Calculated properties

In₈Ag₄Sr (I4/mmm); r²SCAN; Im ε_inter at ħω = 3 eV: 9.1; Im ε_inter at ħω = 5 eV: 2.3
InPt₄Ho (F4̄3m); r²SCAN; Im ε_inter at ħω = 0.5 eV: 94; Im ε_inter at ħω = 0.75 eV: 32; Im ε_inter at ħω = 1 eV: 29; Im ε_inter at ħω = 1.25 eV: 25; Im ε_inter at ħω = 1.5 eV: 32; Im ε_inter at ħω = 2 eV: 27
Zr3Au4Zn4 (Immm); r²SCAN; Im ε_inter at ħω = 3 eV: 11; Im ε_inter at ħω = 5 eV: 9.2
CrWVTi (F4̄3m); r²SCAN; Im ε_inter at ħω = 0.5 eV: 110; Im ε_inter at ħω = 0.75 eV: 68; Im ε_inter at ħω = 1 eV: 49; Im ε_inter at ħω = 1.25 eV: 27; Im ε_inter at ħω = 1.5 eV: 21; Im ε_inter at ħω = 2 eV: 23
Zn₅Ir₅Y₂ (Pmmm); r²SCAN; Im ε_inter at ħω = 0.5 eV: 64; Im ε_inter at ħω = 0.75 eV: 52; Im ε_inter at ħω = 1 eV: 40; Im ε_inter at ħω = 1.25 eV: 33; Im ε_inter at ħω = 1.5 eV: 28; Im ε_inter at ħω = 2 eV: 18
La2EuSi2 (P4/mbm); r²SCAN; Im ε_inter at ħω = 3 eV: 11; Im ε_inter at ħω = 5 eV: 7.7
La5BiSb4 (R-3m); r2SCAN+rVV10; Im ε_inter at ħω = 3 eV: 11; Im ε_inter at ħω = 5 eV: 10
Y₂La₃CaSe₆ (C2/m); r2SCAN+rVV10; Im ε_inter at ħω = 3 eV: 1.2; Im ε_inter at ħω = 5 eV: 6.5
Al₂Ga₃Ag (C2/m); r²SCAN; Im ε_inter at ħω = 0.5 eV: 253; Im ε_inter at ħω = 0.75 eV: 156; Im ε_inter at ħω = 1 eV: 99; Im ε_inter at ħω = 1.25 eV: 71; Im ε_inter at ħω = 1.5 eV: 48; Im ε_inter at ħω = 2 eV: 23
Ag₂Mg₃Sc (P6₃/mmc); r²SCAN; Im ε_inter at ħω = 0.5 eV: 88; Im ε_inter at ħω = 0.75 eV: 40; Im ε_inter at ħω = 1 eV: 46; Im ε_inter at ħω = 1.25 eV: 21; Im ε_inter at ħω = 1.5 eV: 13; Im ε_inter at ħω = 2 eV: 11
AuCaSb (P6₃mc); r²SCAN; Im ε_inter at ħω = 3 eV: 16; Im ε_inter at ħω = 5 eV: 5.7
Al₂Co₂Si (P3̄m1); r²SCAN; Im ε_inter at ħω = 0.5 eV: 27; Im ε_inter at ħω = 0.75 eV: 21; Im ε_inter at ħω = 1 eV: 11; Im ε_inter at ħω = 1.25 eV: 11; Im ε_inter at ħω = 1.5 eV: 14; Im ε_inter at ħω = 2 eV: 11